Crystal & Theory & Remark & Substitution energy (Mn taken from a free Mn atom, Cu returned to solid Cu) [eV] \\
\hline
substitutional Mn at a site 4.1 Å below the Cu(111) surface & BEEF-vdW on rescaled rev-vdW-DF2 geometries & the same calculation in rev-vdW-DF2 missed its lab check on pure metals & -2.98 \\